Computed values

adsorbate-free Si(001)-(2×1) surface whose three outermost layers are germanium, reaction Si2H6(g) → Si2H5* + H* (dissociative adsorption) at the two atoms of one dimer (bare Ge and bare Ge), periodic surface cell, 2.36 nm² by transition-state theory on r2SCAN+rVV10 (remark: this method missed its lab check on barriers) -> log10 of the surface reaction rate constant in s⁻¹, starting from the adsorbed state, at 800 °C 9.6, log10 of the surface reaction rate constant in s⁻¹, starting from the adsorbed state, at 1000 °C 10.0
otherwise chlorine-terminated Si(001) 2x1 surface, reaction Si2H6(g) → SiH3* + SiH3* (dissociative adsorption) at the two atoms of one dimer (bare Si and bare Si), periodic surface cell, 2.36 nm² by transition-state theory on HSE06-D3(BJ)//r2SCAN+rVV10 with a ωB97M-V cluster correction (remark: r2SCAN+rVV10 missed its lab check on barriers) -> log10 of the surface reaction rate constant in s⁻¹, starting from the adsorbed state, at 800 °C 9.9, log10 of the surface reaction rate constant in s⁻¹, starting from the adsorbed state, at 1000 °C 10.2
bare InP(110) surface, reaction Al (adatom) + In (top layer) → Al (top layer) + In (adatom) (an adatom's exchange into the top layer), periodic surface cell, 1.47 nm² by transition-state theory on HSE06-D3(BJ)//r2SCAN+rVV10 (remark: not checked against measurements) -> base-10 logarithm of the barrier-crossing rate constant in s⁻¹ at 400 °C 6.7, base-10 logarithm of the barrier-crossing rate constant in s⁻¹ at 550 °C 7.9, base-10 logarithm of the barrier-crossing rate constant in s⁻¹ at 700 °C 8.6
α-cristobalite SiO2(101) with 4.9 single silanols per nm², reaction Hf-O-H* + GaMe3 → Hf-O-GaMe2* + CH4 (next cycle's ligand exchange; following O-H* + HfCl4 → O-HfCl3* + HCl and then O-HfCl3* + H2O → O-HfCl2(OH)* + HCl and then O-HfCl2(OH)* + H2O → O-HfCl(OH)2* + HCl and then O-HfCl(OH)2* + H2O → O-Hf(OH)3* + HCl; the grafted Hf is bonded to one O and one OH of the surface), 1.63 nm² cell by transition-state theory on ωB97M-V//r2SCAN+rVV10 (remark: r2SCAN+rVV10 missed its lab check on barriers) -> log10 of the surface reaction rate constant in s⁻¹, starting from the adsorbed state, at 300 °C 4.4, log10 of the surface reaction rate constant in s⁻¹, starting from the adsorbed state, at 400 °C 5.5
clean (111) surface of Rh, reaction RuCp2 → Ru(C5H5)* + C5H5* (dissociative adsorption), periodic surface cell, 0.99 nm² by transition-state theory on rev-vdW-DF2//r2SCAN+rVV10 (remark: r2SCAN+rVV10 missed its lab check on barriers; a barrierless path may exist; a higher saddle may lie on the way; a lower path may exist; crowded by its periodic images; its electronic state is in doubt; r2SCAN+rVV10's magnetism here may be an artefact; the saddle covers only a later part of the step; the saddle may be that of another motion) -> log₁₀ of the first-order rate constant for crossing the barrier from the start of the path, in s⁻¹, at 100 °C 11.6, log₁₀ of the first-order rate constant for crossing the barrier from the start of the path, in s⁻¹, at 200 °C 11.9, log₁₀ of the first-order rate constant for crossing the barrier from the start of the path, in s⁻¹, at 300 °C 12.0, log₁₀ of the first-order rate constant for crossing the barrier from the start of the path, in s⁻¹, at 400 °C 12.2
otherwise H-passivated Ge(110) surface, reaction GeH3C4H9(g) → GeH2C4H9* + H* (dissociative adsorption) at two bonded surface atoms (bare Ge and bare Ge), periodic surface cell, 1.36 nm² by transition-state theory on rev-vdW-DF2//r2SCAN+rVV10 (remark: r2SCAN+rVV10 missed its lab check on barriers) -> log10 of the surface reaction rate constant in s⁻¹, starting from the adsorbed state, at 300 °C 6.0, log10 of the surface reaction rate constant in s⁻¹, starting from the adsorbed state, at 400 °C 7.0, log10 of the surface reaction rate constant in s⁻¹, starting from the adsorbed state, at 500 °C 7.7
β-Si3N4(0001) with 6.0 OH and 6.0 NH per nm², etch step (*N)2(*NH)SiF + HF(g) + H2O(g) → (*N)(*NH)SiF2 + *NH + H2O(g) (HF breaking the Si-N back bond (to *N), with H2O as the proton's relay), 1.50 nm² cell by transition-state theory on HSE06-D3(BJ)//r2SCAN+rVV10 (remark: r2SCAN+rVV10 missed its lab check on barriers; the surface is metastable, as it has a lower form) -> log10 of the surface reaction rate constant in s⁻¹ at 25 °C, from the adsorbed state -11.0, log10 of the surface reaction rate constant in s⁻¹ at 250 °C, from the adsorbed state -1.5, log10 of the surface reaction rate constant in s⁻¹ at 600 °C, from the adsorbed state 3.5
hydroxylated (001) surface of anatase TiO2, bearing 4.7 terminal OH groups per square nanometre, reaction O-H* + (O)2TiCl2* → (O)3TiCl* + HCl (later ligand exchange; following O-H* + TiCl4 → O-TiCl3* + HCl and then O-H* + O-TiCl3* → (O)2TiCl2* + HCl; the grafted Ti is bonded to two O of the surface), periodic surface cell, 1.28 nm² by transition-state theory on ωB97M-V//r2SCAN+rVV10 (remark: r2SCAN+rVV10 missed its lab check on barriers; may be largely strain) -> base-10 logarithm of the barrier-crossing rate constant in s⁻¹ at 100 °C -5.1, base-10 logarithm of the barrier-crossing rate constant in s⁻¹ at 200 °C -1.7, base-10 logarithm of the barrier-crossing rate constant in s⁻¹ at 300 °C 0.6, base-10 logarithm of the barrier-crossing rate constant in s⁻¹ at 400 °C 2.2
amorphous AlF3, ligand transfer F* + Hhfac → hfac* + HF, which hands hfac to a top Al atom (originally bonded to 5 F), 1.39 nm² cell by transition-state theory on HSE06-D3(BJ)//r2SCAN+rVV10 (remark: r2SCAN+rVV10 missed its lab check on barriers; a higher saddle may lie on the way; a lower path may exist; one site of one small amorphous model; the barrier may be largely the molecule's release from another site; the products lie above the transition state) -> log10 of the surface reaction rate constant in s⁻¹ at 150 °C, from the adsorbed state -6.6, log10 of the surface reaction rate constant in s⁻¹ at 250 °C, from the adsorbed state -2.7, log10 of the surface reaction rate constant in s⁻¹ at 350 °C, from the adsorbed state -0.1
hydroxylated α-Al2O3(0001), with 15.3 bridging OH per nm², reaction O-H* + MoF6 → O-MoF5* + HF (first ligand exchange), 1.37 nm² cell by transition-state theory on r2SCAN+rVV10 (remark: this method missed its lab check on barriers) -> base-10 logarithm of the rate constant (s⁻¹) at 100 °C, with an intermediate as the initial state 9.1, base-10 logarithm of the rate constant (s⁻¹) at 200 °C, with an intermediate as the initial state 10.1, base-10 logarithm of the rate constant (s⁻¹) at 300 °C, with an intermediate as the initial state 10.8, base-10 logarithm of the rate constant (s⁻¹) at 400 °C, with an intermediate as the initial state 11.2
H-covered GaP(001)-2×2, reaction Mg(C5H5)2(g) + H* → MgC5H5* + C5H6(g) (exchange with a surface group; the molecule's C atom bonds to the surface group's H atom, and the rest of the molecule stays on the surface) at a surface P atom, one H on each dimer, 1.18 nm² cell by transition-state theory on HSE06-D3(BJ)//r2SCAN+rVV10 (remark: not checked against measurements) -> log10 of the surface reaction rate constant in s⁻¹, starting from the adsorbed state, at 400 °C 5.1, log10 of the surface reaction rate constant in s⁻¹, starting from the adsorbed state, at 550 °C 6.5, log10 of the surface reaction rate constant in s⁻¹, starting from the adsorbed state, at 700 °C 7.5
amorphous InGaZnO4 with 6.9 OH/nm², reaction O-ZrCl3* + H2O → O-ZrCl2(OH)* + HCl (co-reactant's ligand exchange; following O-H* + ZrCl4 → O-ZrCl3* + HCl; the grafted Zr is bonded to one O and one OH of the surface), periodic surface cell, 1.16 nm² by transition-state theory on ωB97M-V//r2SCAN+rVV10 (remark: r2SCAN+rVV10 missed its lab check on barriers; a higher saddle may lie on the way; one patch of a glass that a learned potential made; other bonds change too; the products lie above the transition state; the reference surface relaxed to a lower form) -> log10 of the surface reaction rate constant in s⁻¹, starting from the adsorbed state, at 400 °C 6.5
clean GaSb(110), reaction Be (adatom) + Ga (top layer) → Be (top layer) + Ga (adatom) (an adatom's exchange into the top layer), 1.58 nm² cell by transition-state theory on r2SCAN+rVV10 (remark: not checked against measurements) -> base-10 logarithm of the barrier-crossing rate constant in s⁻¹ at 400 °C 11.1, base-10 logarithm of the barrier-crossing rate constant in s⁻¹ at 550 °C 11.3, base-10 logarithm of the barrier-crossing rate constant in s⁻¹ at 700 °C 11.5
bare InN(11-20) surface, reaction Mg (adatom) + In (top layer) → Mg (top layer) + In (adatom) (an adatom's exchange into the top layer), periodic surface cell, 1.40 nm² by transition-state theory on rev-vdW-DF2//r2SCAN+rVV10 (remark: not checked against measurements) -> base-10 logarithm of the barrier-crossing rate constant in s⁻¹ at 400 °C 9.6, base-10 logarithm of the barrier-crossing rate constant in s⁻¹ at 550 °C 10.2, base-10 logarithm of the barrier-crossing rate constant in s⁻¹ at 700 °C 10.5
clean (111) surface of Ir, reaction WF5* → WF4* + F* (further dissociation; following WF6 → WF5* + F*; the grafted W is bonded to three Ir of the surface), periodic surface cell, 1.02 nm² by transition-state theory on r2SCAN+rVV10 (remark: not checked against measurements) -> log₁₀ of the first-order rate constant for crossing the barrier from the start of the path, in s⁻¹, at 100 °C 9.1, log₁₀ of the first-order rate constant for crossing the barrier from the start of the path, in s⁻¹, at 200 °C 9.8, log₁₀ of the first-order rate constant for crossing the barrier from the start of the path, in s⁻¹, at 300 °C 10.3, log₁₀ of the first-order rate constant for crossing the barrier from the start of the path, in s⁻¹, at 400 °C 10.6
clean Si(001)-2×1, strained by −1.5% in its plane, reaction Te (adatom) + Si (top layer) → Te (top layer) + Si (adatom) (an adatom's exchange into the top layer), 2.29 nm² cell by transition-state theory on r2SCAN+rVV10 (remark: not checked against measurements) -> base-10 logarithm of the barrier-crossing rate constant in s⁻¹ at 400 °C -1.4, base-10 logarithm of the barrier-crossing rate constant in s⁻¹ at 600 °C 1.9, base-10 logarithm of the barrier-crossing rate constant in s⁻¹ at 800 °C 4.0, base-10 logarithm of the barrier-crossing rate constant in s⁻¹ at 1000 °C 5.4
4H-SiC(0001) with bilayer-height steps and H termination away from the reaction site, reaction SiH2Cl* + H* → SiH2* + HCl(g) (elimination from an adsorbed fragment; the group's Cl leaves with the other site's H, and its Si atom bonds to that site) at an atom of a step's edge and a top atom bonded to it (C-SiH2Cl and Si-H), periodic surface cell, 2.62 nm² by transition-state theory on ωB97M-V//r2SCAN+rVV10 with a CCSD(T) cluster correction (remark: not checked against measurements) -> log₁₀ of the first-order rate constant for crossing the barrier from the start of the path, in s⁻¹, at 1100 °C 2.6, log₁₀ of the first-order rate constant for crossing the barrier from the start of the path, in s⁻¹, at 1350 °C 4.4, log₁₀ of the first-order rate constant for crossing the barrier from the start of the path, in s⁻¹, at 1600 °C 5.7
strained Si(001)-2x1:Cl (−3.0% in-plane, negative for compression), reaction Sn (second layer) + Si (top layer) → Sn (top layer) + Si (second layer) (direct exchange between the top two layers; the two bonded atoms swap places directly, with no adatom or vacancy to help), periodic surface cell, 2.22 nm² by transition-state theory on r2SCAN+rVV10 (remark: not checked against measurements) -> base-10 logarithm of the barrier-crossing rate constant in s⁻¹ at 400 °C -4.5, base-10 logarithm of the barrier-crossing rate constant in s⁻¹ at 600 °C -0.3, base-10 logarithm of the barrier-crossing rate constant in s⁻¹ at 800 °C 2.3, base-10 logarithm of the barrier-crossing rate constant in s⁻¹ at 1000 °C 4.1
otherwise clean 2×1-reconstructed Si0.75Ge0.25(001), reaction H* + H* → H2(g) (recombinative desorption) at the two atoms of one dimer (Si-H and Si-H), periodic surface cell, 2.41 nm² by transition-state theory on r2SCAN+rVV10 (remark: this method missed its lab check on barriers; one random arrangement of the alloy) -> base-10 logarithm of the barrier-crossing rate constant in s⁻¹ at 400 °C -4.4, base-10 logarithm of the barrier-crossing rate constant in s⁻¹ at 600 °C -0.3, base-10 logarithm of the barrier-crossing rate constant in s⁻¹ at 800 °C 2.3, base-10 logarithm of the barrier-crossing rate constant in s⁻¹ at 1000 °C 4.1
clean Si(001)-2×1 terminated by a monolayer of Ge, reaction In (second layer) + Ge (top layer) → In (top layer) + Ge (second layer) (direct exchange between the top two layers; the two bonded atoms swap places directly, with no adatom or vacancy to help), periodic surface cell, 2.36 nm² by transition-state theory on rev-vdW-DF2//r2SCAN+rVV10 (remark: not checked against measurements) -> base-10 logarithm of the barrier-crossing rate constant in s⁻¹ at 400 °C 8.0, base-10 logarithm of the barrier-crossing rate constant in s⁻¹ at 600 °C 9.1, base-10 logarithm of the barrier-crossing rate constant in s⁻¹ at 800 °C 9.8, base-10 logarithm of the barrier-crossing rate constant in s⁻¹ at 1000 °C 10.3
Co(0001) with 1.2 I per nm² on its terrace, etch step *CoI + *I → CoI2(g) (the Co is an adatom, and takes I from the terrace), 0.84 nm² cell by transition-state theory on rev-vdW-DF2//r2SCAN+rVV10 (remark: not checked against measurements; the products lie above the transition state) -> log10 of the first-order rate constant k (s⁻¹) for crossing the barrier at 25 °C 10.9, log10 of the first-order rate constant k (s⁻¹) for crossing the barrier at 250 °C 11.4, log10 of the first-order rate constant k (s⁻¹) for crossing the barrier at 600 °C 11.7
(100) surface of β-ZrF4, ligand transfer F* + Hacac → acac* + HF, which hands acac to a top Zr atom (originally bonded to 6 F), 1.54 nm^2 surface supercell by transition-state theory on ωB97M-V//r2SCAN+rVV10 (remark: r2SCAN+rVV10 missed its lab check on barriers; the products lie above the transition state) -> log10 of the surface reaction rate constant in s⁻¹ at 150 °C, from the adsorbed state 5.8, log10 of the surface reaction rate constant in s⁻¹ at 250 °C, from the adsorbed state 7.2, log10 of the surface reaction rate constant in s⁻¹ at 350 °C, from the adsorbed state 8.1
otherwise clean Si(001)-2×1, with one Sb atom just under the site, reaction H* + H* → H2(g) (recombinative desorption) at neighbouring atoms of two dimers in one row (Si-H and Si-H), 2.36 nm² cell by transition-state theory on r2SCAN+rVV10 (remark: this method missed its lab check on barriers) -> base-10 logarithm of the barrier-crossing rate constant in s⁻¹ at 400 °C -2.2, base-10 logarithm of the barrier-crossing rate constant in s⁻¹ at 600 °C 1.6, base-10 logarithm of the barrier-crossing rate constant in s⁻¹ at 800 °C 3.9, base-10 logarithm of the barrier-crossing rate constant in s⁻¹ at 1000 °C 5.5
clean (001) surface of GaAs in the β2(2×4) structure, reaction AsH3(g) → AsH2* + H* (dissociative adsorption) at the two atoms of one dimer (bare As and bare As), top dimer, 2.55 nm² surface cell by transition-state theory on r2SCAN+rVV10 (remark: this method missed its lab check on barriers; a higher saddle may lie on the way; the adsorbed state is at another site) -> log10 of the surface reaction rate constant in s⁻¹, starting from the adsorbed state, at 400 °C -3.7, log10 of the surface reaction rate constant in s⁻¹, starting from the adsorbed state, at 550 °C -0.6, log10 of the surface reaction rate constant in s⁻¹, starting from the adsorbed state, at 700 °C 1.6